First-principles data

Q: What does SevenNet-l3i5 (machine-learned potential) give for a Ga atom occupying an Al lattice site (Ga_Al) (site 3 of 4) in trigonal Al₉CoMoNb [P312, trigonal] (1 out of 27)?
A: The substitution energy is 0.30 eV.

Task: estimate the r²SCAN+rVV10 result for Be substituting for Pt in PtCoO2 [R-3m] (1 in 7).
Answer: substitution energy -0.85 eV

Q: What does r²SCAN+rVV10 give for a Sn atom occupying a vanadium lattice site (Sn_V) in orthorhombic VSc₃O₇ [C222₁, orthorhombic] (1 out of 4)?
A: The substitution energy is 4.80 eV.

Q: What does DFT (PBEsol) give for an Ag atom occupying a Cu lattice site (Ag_Cu) (site 1 of 3) in orthorhombic AlCu₃Ca₄ [Pmm2, orthorhombic] (1 out of 12)?
A: The substitution energy is -0.39 eV.

Q: What does PET-MAD-S 1.6 (machine-learned potential) give for a Ge atom occupying a Si lattice site (Ge_Si) in trigonal AlCo₂Si₂ [P3̄m1, trigonal] (1 out of 18)?
A: The substitution energy is 0.76 eV.

Task: estimate the DFT (r2SCAN) result for an Ir atom occupying a Si lattice site (Ir_Si) in alpha-FeSi₂ (1 out of 16).
Answer: substitution energy 0.56 eV

Task: estimate the HSE06+D3(BJ) result for a Sb atom occupying a S lattice site (Sb_S) (site 1 of 6) in trigonal VWS₃Se [P3m1, trigonal] (1 out of 18).
Answer: substitution energy 3.12 eV

Q: What does r²SCAN+rVV10 give for a Ni atom occupying a Fe lattice site (Ni_Fe) in cubic Fe₃Ge [Pm3̄m, cubic] (1 out of 24) (remark: doubtful: it includes the strain energy of another functional's geometry)?
A: The substitution energy is 0.06 eV.

Q: What does hybrid DFT (HSE06) give for a Cd atom occupying a Ga lattice site (Cd_Ga) (4-fold site) in monoclinic ordered Mg₀.₅Zn₀.₅Ga₂O₄ [C2/m, monoclinic] (1 out of 8) (remark: doubtful: it includes the strain energy of another functional's geometry)?
A: The substitution energy is 4.47 eV.

Q: What does DFT (r2SCAN) give for an Ir atom occupying a Rh lattice site (Ir_Rh) in cubic Al₂RhRu [Fm3̄m, cubic] (1 out of 8)?
A: The substitution energy is 0.16 eV.

Task: estimate the DFT (r2SCAN) result for an Ag atom occupying a Pt lattice site (Ag_Pt) (14-fold site) in tetragonal Al₄NiPt₃ [P4/mmm, tetragonal] (1 out of 12).
Answer: substitution energy 1.57 eV

Q: What does DFT (PBEsol) give for Na substituting for Zr in CrB-type ZrAl [Cmcm] (1 in 12)?
A: The substitution energy is 2.48 eV.

Q: What does SevenNet-l3i5 (machine-learned potential) give for In substituting for Cu in Cu3AsS4 [P-43m] (1 in 12)?
A: The substitution energy is -0.69 eV.

Q: What does DFT (PBEsol) give for a Mo atom occupying an Al lattice site (Mo_Al) in tetragonal Al₂NiO₄ [I4₁/amd, tetragonal] (1 out of 8) (remark: doubtful)?
A: The substitution energy is 3.75 eV.

Task: estimate the hybrid DFT (HSE06) result for a N atom occupying an O lattice site (N_O) in orthorhombic SnBa₃O [Imma, orthorhombic] (1 out of 6).
Answer: substitution energy 4.36 eV

Q: What does r²SCAN+rVV10 give for a Pt atom occupying a Be lattice site (Pt_Be) in zinc-blende BeTe (1 out of 16)?
A: The substitution energy is 2.24 eV.